Calculations on the reaction SiH4(a) + F(a) → SiH3(a) + HF(a) on Si-terminated (112) tetragonal MoSi2 precovered to 16.9 F per nm² (1.24 nm² cell) with optB88-vdW//rev-vdW-DF2 (remark: the same calculation in rev-vdW-DF2 missed its lab check on clean surfaces' barriers; the surface itself rearranges; the layer has a lower arrangement that the search missed; the layer rearranges into a lower form than its reference; may include a further rebuilding of the surface; the barrier may be too low, as DFT didn't follow the whole path) yield an ETS − EIS, with the reactants adsorbed separately as the initial state of 2.70 eV.